Formula  Space group  System  Method  Remark  Result
zinc-blende ZnSe  F-43m  Ti on Zn's site, charge +2, atom: Se with 1 Ti at 2.42 Å and 3 Zn at 2.57 to 2.58 Å, 2.4 Å from the defect  HSE06 ΔSCF on r2SCAN geometries  such values missed their lab check, which had only other elements  core-level Se 3d binding-energy shift (relative to the perfect crystal) 1.05 eV
GaAs  -  substitutional Mg impurity at the Ga site neighboring a substitutional Se impurity at the As site (Mg<sub>Ga</sub>–Se<sub>As</sub>), charge 0, atom: Se with 3 Ga at 2.52 to 2.53 Å and 1 Mg at 2.59 Å, part of the defect  HSE06 ΔSCF on r2SCAN geometries  such values missed their lab check, which had only other elements; one k-point can split like atoms by about 0.3 eV  core-level Se 3d binding-energy shift (relative to Se on As's site at charge +1) -0.40 eV